Calculated properties

dissociation of adsorbed NH₃ into adsorbed NH₂ and H on Mo(110) with 1.7 preadsorbed ethylbenzene molecules per nm², 1.75 nm² cell, PhEt: ethylbenzene by harmonic transition-state theory on optB88-vdW//rev-vdW-DF2 (remark: the same calculation in rev-vdW-DF2 missed its lab check on clean surfaces' barriers; the search may have missed a lower arrangement of the layer; any barrier to entering the layer is left out) -> log10 of the reaction probability per collision from the gas (300 °C, if the layer doesn't block it) -1.2
the reaction CH3CH(CH3)OH* → CH3CH(CH2)OH* + H* on Ru(0001) precovered with 1.9 (EtCp) per nm², 1.59 nm² cell by harmonic transition-state theory on optB88-vdW//rev-vdW-DF2 (remark: the same calculation in rev-vdW-DF2 missed its lab check on clean surfaces' barriers; any barrier to entering the layer is left out; may be too fast, as any rise to the separated fragments isn't counted) -> log10 of the reaction probability per collision from the gas (300 °C, if the layer doesn't block it) -4.9